DFT results

## alpha-cristobalite SiO₂ (101) surface, single silanol coverage 4.9 /nm², reaction O-Mg(C5H5)* + H2O + H2O → O-Mg(OH)* + CpH + H2O (co-reactant's ligand exchange; following O-H* + MgCp2 → O-Mg(C5H5)* + CpH; the grafted Mg is bonded to one O and one OH of the surface), 1.63 nm² surface cell
transition-state theory on HSE06-D3(BJ)//r²SCAN+rVV10 results
remark: r2SCAN+rVV10 missed its lab check on barriers; the products lie above the transition state
log₁₀ of the first-order rate constant for reaction from the adsorbed state, in s⁻¹, at 100 °C: -2.8
log₁₀ of the first-order rate constant for reaction from the adsorbed state, in s⁻¹, at 200 °C: 0.4
log₁₀ of the first-order rate constant for reaction from the adsorbed state, in s⁻¹, at 300 °C: 2.5
log₁₀ of the first-order rate constant for reaction from the adsorbed state, in s⁻¹, at 400 °C: 3.9

## clean Si(001)-2×1 treated in a periodic cell of four dimers, reaction AsH3(g) → AsH2* + H* (dissociative adsorption) at the two atoms of one dimer (bare Si and bare Si), 1.18 nm² surface cell
transition-state theory on r²SCAN+rVV10 results
remark: this method missed its lab check on barriers
log₁₀ of the first-order rate constant for reaction from the adsorbed state, in s⁻¹, at 1000 °C: 10.6